Computed values

Crystal, Symmetry, Theory, Maximum n-type thermoelectric figure of merit at 600 K (κ_L scaled from 300 K)
Hg2ZnS3, Cmc2_1, "derived from AMSET without the carriers' screening of phonons (r²SCAN's bands fitted to HSE06's, with spin-orbit coupling), and from the phonons' Boltzmann equation (r²SCAN)", 0.379